Calculated properties

* O-vacancy defect near the interface of an amorphous La₂O₃ film on amorphous HfO₂, 0.5 Å into the amorphous HfO2 from interface 1: HISS (remark: one site in one model; shallow levels aren't counted; a lower structure may be missing) lowest-formation-energy charge state with the Fermi level at the valence band edge of amorphous La₂O₃ 2 e, equilibrium charge state at E_F = E_C in a-La₂O₃ -2 e
* O-vacancy defect near the interface of an amorphous La₂O₃ film on amorphous SiO₂, 3.3 Å into the amorphous SiO2 from interface 1, at a site bonded to 2 Si: r²SCAN (remark: one site in one model; shallow levels aren't counted) lowest-formation-energy charge state with the Fermi level at the valence band edge of amorphous La₂O₃ 0.00 e, equilibrium charge state at E_F = E_C in a-La₂O₃ -2 e